Computed values

ZrSiO4 in I41/amd, P on Si's site next to a vacancy of Si by hybrid DFT (HSE06) (remark: P_Si–v_Si can rearrange into a lower defect; shallow levels aren't counted) => lowest stable charge -3 e